DFT results

NH-functionalized TiN(111) with all sites of the next N plane taken by NH, reaction N-H* + Hf(OtBu)4 → N-Hf(OtBu)3* + tBuOH (Hf(OtBu)4 = tetrakis(tert-butoxo)hafnium), surface cell area 1.47 nm² by RPBE//r²SCAN+rVV10 (remark: r2SCAN+rVV10 missed its lab check on barriers; the saddle covers only part of the step) → activation energy from the adsorbed state 1.95 eV, transition-state energy relative to the separated reactants 2.81 eV
Si0.5Ge0.5(100)-(2×1), with one H on each dimer atom, reaction PH2(tBu) → PH(tBu)* + H* (PH2(tBu) = (tert-butyl)phosphine), 1.22 nm² cell by HSE06-D3(BJ)//r²SCAN+rVV10 (remark: r2SCAN+rVV10 missed its lab check on barriers; one random arrangement of the alloy) → activation energy from the adsorbed state 0.87 eV, transition-state energy relative to the separated reactants 0.38 eV
clean ruthenium (0001) surface, reaction 2 PC8H18O3* → P2C16H34O5* + H2O* at a full inhibitor layer of octylphosphonic acid (bound by OctPO3H2 → PC8H18O3* + ½ H2; 5.7 per nm²), surface cell area 1.57 nm² by rev-vdW-DF2//r²SCAN+rVV10 (remark: r2SCAN+rVV10 missed its lab check on layers' densities and losses; the reference surface relaxed to a lower form) → activation barrier 1.70 eV
clean tungsten (110) surface, reaction MoCl5 → MoCl5* (between the inhibitors) at a full inhibitor layer of butanethiol (bound by BuSH → C4H9S* + ½ H2; 6.1 per nm²), less one molecule per cell,, surface cell area 1.48 nm² by optB88-vdW//r²SCAN+rVV10 (remark: not checked against measurements; the adsorbed precursor is ionized, so this holds only at about one per cell; the inhibitors move aside, over an unknown barrier; the reference layer relaxed to a lower form; the top may be a constrained point on the way into the layer) → activation energy from the adsorbed state 0.69 eV
β-Si3N4(0001) with 6.0 OH and 6.0 NH per nm², carrying the product of O-H* + Ru(PhEt)(Et-chd) → O-Ru(PhEt)(Et-chd·H)*, reaction Ru(PhEt)(Et-chd·H)* + H2 → RuH(PhEt)(Et-chd·H)* + H* (with that H on an atom that held the fragment), surface cell area 1.50 nm² by ωB97M-V//r²SCAN+rVV10 (remark: not checked against measurements; a lower path may exist; the slab has a lower form) → activation energy from the adsorbed state 0.92 eV, transition-state energy relative to the separated reactants 0.83 eV
clean NiAl(110), reaction MoOCl4 → MoOCl3* + Cl*, surface cell area 0.92 nm² by r²SCAN+rVV10 (remark: this method missed its lab check on barriers) → activation energy from the adsorbed state 0.02 eV, transition-state energy relative to the separated reactants -3.21 eV
clean copper (111) surface, reaction C8H20NSi* + H2 → SiMe2(nBu)(NMe2) + H* at a full inhibitor layer of butyl(dimethylamino)dimethylsilane (bound by SiMe2(nBu)(NMe2) → SiC8H20N* + ½ H2; 1.3 per nm²), surface cell area 1.48 nm² by optB88-vdW//r²SCAN+rVV10 (remark: r2SCAN+rVV10 missed its lab check on layers' densities and losses) → activation energy from the adsorbed state 0.87 eV, transition-state energy relative to the separated reactants 0.75 eV, largest local barrier along the path, from an on-path minimum 0.91 eV, adsorbed-product state energy with respect to the isolated reactants -0.99 eV, ΔE, separated reactants → separated products 0.46 eV, desorption energy E$_{des}$ of the gas-phase product 1.45 eV
bare Mo(110), reaction MoF6 → MoF6* (between the inhibitors) at a full inhibitor layer of trimethoxy(propyl)silane (bound by Si(nPr)(OMe)3 → SiC5H13O2* + CH2O* + ½ H2; 2.0 per nm²), 1.54 nm² cell by optB88-vdW//r²SCAN+rVV10 (remark: not checked against measurements; the adsorbed precursor is ionized, so this holds only at about one per cell; the top may be a constrained point on the way into the layer) → activation energy from the adsorbed state 0.30 eV
Co native oxide surface model: wurtzite CoO(0001), 5.7 OH/nm², all bridging, reaction Ru(cymene)(chd) → C16H21Ru* + H* (by C-H scission, and then H2O leaves to the gas, taking the surface's OH with it; Ru(cymene)(chd) = (1,3-cyclohexadiene)(p-cymene)ruthenium), surface cell area 1.40 nm² by optB88-vdW//r²SCAN+rVV10 (remark: r2SCAN+rVV10 missed its lab check on barriers; a lower path may exist; this method nearly closes the oxide's gap) → activation energy from the adsorbed state 1.32 eV, transition-state energy relative to the separated reactants 0.01 eV
model SiOCH: methylated a-SiO$_2$, 2.8 Si-CH$_3$ nm⁻², 1.4 OH nm⁻², reaction O-H* + Ni(dmap)2 → O-Ni(dmap)* + Hdmap (Ni(dmap)2 = bis(1-dimethylamino-2-propoxo)nickel), surface cell area 1.45 nm² by optB88-vdW//r²SCAN+rVV10 (remark: r2SCAN+rVV10 missed its lab check on barriers; a lower path may exist; a spin crossing wasn't calculated; its electronic state is in doubt; one patch of a glass that a learned potential made; the slab may have a lower form) → activation energy from the adsorbed state 0.80 eV, transition-state energy relative to the separated reactants -0.76 eV
a-WO$_3$ surface (4.1 OH nm⁻²) representing the native oxide of tungsten, reaction O-H* + Si(nPr)(OMe)3 → O-Si(nPr)(OMe)2* + MeOH (Si(nPr)(OMe)3 = trimethoxy(propyl)silane), surface cell area 1.46 nm² by r²SCAN+rVV10 (remark: this method missed its lab check on barriers; a higher saddle may lie on the way; an approximate top, which may be no true saddle; one patch of a glass that a learned potential made) → activation energy from the adsorbed state 0.74 eV, transition-state energy relative to the separated reactants -0.52 eV
bare (001) face of TiSi$_2$ in the C54 structure (Strukturbericht notation), reaction Ru(PhEt)(Et-chd) → C16H21Ru* + H* (by C-H scission, with further changes of bonds; Ru(PhEt)(Et-chd) = (1-ethyl-1,4-cyclohexadiene)(ethylbenzene)ruthenium), surface cell area 1.57 nm² by RPBE//r²SCAN+rVV10 (remark: r2SCAN+rVV10 missed its lab check on barriers; a lower path may exist; crowded by its periodic images; other bonds change too; the adsorbed molecule has a nearly broken bond; the slab has a lower form) → activation energy from the adsorbed state 1.37 eV
amorphous MoO3 with 4.1 OH per nm² (a model of molybdenum's native oxide), reaction O-H* + Hf(MeCp)2Me2 → O-Hf(MeCp)Me2* + MeCpH (Hf(MeCp)2Me2 = dimethylbis(methylcyclopentadienyl)hafnium), 1.46 nm² cell by HSE06-D3(BJ)//r²SCAN+rVV10 (remark: r2SCAN+rVV10 missed its lab check on barriers; from a constrained structure, not a true saddle; one patch of a glass that a learned potential made) → activation energy from the adsorbed state 1.29 eV, transition-state energy relative to the separated reactants 0.34 eV
hydroxylated wurtzite ZnO(0001) (5.6 bridging OH/nm²), reaction Ru(dmbd)(CO)3 → Ru(dmbd)(CO)2* + CO (Ru(dmbd)(CO)3 = tricarbonyl(2,3-dimethylbutadiene)ruthenium), surface cell area 1.08 nm² by r²SCAN+rVV10 (remark: this method missed its lab check on barriers; a lower, reacted state exists; the polar slab has an unscreened field) → activation energy from the adsorbed state 1.33 eV
hydroxylated (0001) surface of hexagonal La$_2$O$_3$ with 10.0 OH groups per nm², reaction Ru(EtCp)2 → Ru(EtCp)* + EtCp* (Ru(EtCp)2 = bis(ethylcyclopentadienyl)ruthenium), surface cell area 1.20 nm² by rev-vdW-DF2//r²SCAN+rVV10 (remark: r2SCAN+rVV10 missed its lab check on barriers; crowded by its periodic images; the saddle covers only part of the step; the slab has a lower form; the surface has many forms, and lower ones may exist) → activation energy from the adsorbed state 2.84 eV, transition-state energy relative to the separated reactants 2.03 eV
bare NiSi(010) slab cut from the Pnma cell with b as its shortest edge, reaction [C4H9S]* + Hf(NMe2)4 → NMe2* + [C4H9S]Hf(NMe2)3 (Hf(NMe2)4 = tetrakis(dimethylamido)hafnium) at a full inhibitor layer of butanethiol (bound by BuSH → C4H9S* + H*; 4.4 per nm²), less one molecule per cell,, surface cell area 1.13 nm² by rev-vdW-DF2//r²SCAN+rVV10 (remark: not checked against measurements; crowded by its periodic images; from a constrained structure, not a true saddle; the reference layer relaxed to a lower form; the slab has a lower form) → activation energy from the adsorbed state 2.26 eV
clean platinum (111) surface, reaction C6H17N2Si* → CH2* + C5H15N2Si* at a full inhibitor layer of bis(dimethylamino)dimethylsilane (bound by SiMe2(NMe2)2 → SiC6H17N2* + ½ H2; 1.2 per nm²), surface cell area 1.67 nm² by RPBE//r²SCAN+rVV10 (remark: r2SCAN+rVV10 missed its lab check on layers' densities and losses) → activation barrier 1.29 eV
O-Ru(PhEt)(Et-chd·H)* on a-HfO$_2$ (6.7 OH per nm²), formed by reaction of Ru(PhEt)(Et-chd) with O-H*, reaction Ru(PhEt)(Et-chd·H)* + H2 → RuH(PhEt)* + Et-chd·H2, surface cell area 1.19 nm² by optB88-vdW//r²SCAN+rVV10 (remark: not checked against measurements; a lower path may exist; one patch of a glass that a learned potential made; the precursor's own reaction is doubtful; the saddle may be that of another motion) → activation energy from the adsorbed state 1.03 eV, transition-state energy relative to the separated reactants 0.83 eV
Si(100)-(2×1):NH$_2$,H (one pair per dimer, NH$_2$ confined to one side of the dimer row), reaction Si-H* + MoOCl4 → Si-Cl* + MoHOCl3, surface cell area 1.18 nm² by optB88-vdW//r²SCAN+rVV10 (remark: r2SCAN+rVV10 missed its lab check on barriers; an electron probably moves on adsorption) → activation energy from the adsorbed state 0.86 eV
a-Ta$_2$O$_5$ (4.7 OH/nm²) bearing O-MoOF$_3$* from O-H* + MoOF$_4$ → O-MoOF$_3$* + HF, reaction MoOF3* + H2 → MoHF3(OH)*, surface cell area 1.27 nm² by r²SCAN+rVV10 (remark: not checked against measurements; one patch of a glass that a learned potential made; the precursor's own reaction is doubtful; the slab has a lower form) → activation energy from the adsorbed state 2.25 eV, transition-state energy relative to the separated reactants 2.19 eV, adsorbed-product state energy with respect to the isolated reactants 1.08 eV
unpassivated a-Al$_2$O$_3$ slab without adsorbates, reaction Ru(EtCp)2 → Ru(EtCp)* + EtCp* (Ru(EtCp)2 = bis(ethylcyclopentadienyl)ruthenium) at a full inhibitor layer of aniline (bound by aniline → C6H6N* + H*; 2.7 per nm²), less one molecule per cell,, surface cell area 1.11 nm² by ωB97M-V//r²SCAN+rVV10 (remark: not checked against measurements; an unconfirmed saddle; crowded by its periodic images; one patch of a glass that a learned potential made) → activation energy from the adsorbed state 4.38 eV
hydroxylated m-ZrO$_2$(-111) with 4.5 × 10¹⁴ bridging OH/cm², reaction Ru(acac)3 → Ru(acac)2* + acac* (Ru(acac)3 = tris(acetylacetonato)ruthenium), surface cell area 1.33 nm² by r²SCAN+rVV10 (remark: this method missed its lab check on barriers; a lower, reacted state exists) → activation energy from the adsorbed state 0.85 eV
clean cobalt (0001) surface, reaction Ru(EtCp)2 → C14H17Ru* + H* (by C-H scission; Ru(EtCp)2 = bis(ethylcyclopentadienyl)ruthenium) at a full inhibitor layer of bis(dimethylamino)dimethylsilane (bound by SiMe2(NMe2)2 → SiC6H17N2* + ½ H2; 0.7 per nm²), surface cell area 1.47 nm² by rev-vdW-DF2//r²SCAN+rVV10 (remark: not checked against measurements; the inhibitors move aside, over an unknown barrier) → activation energy from the adsorbed state 0.30 eV
OH-terminated amorphous TiO$_2$ (4.1 OH nm⁻²), reaction Ru(acac)2(CO)2 → RuC12H14O6* (in which its C bonds to the surface's O; Ru(acac)2(CO)2 = bis(acetylacetonato)dicarbonylruthenium), surface cell area 1.46 nm² by ωB97M-V//r²SCAN+rVV10 (remark: r2SCAN+rVV10 missed its lab check on barriers; a lower, reacted state exists; one patch of a glass that a learned potential made) → activation energy from the adsorbed state 1.40 eV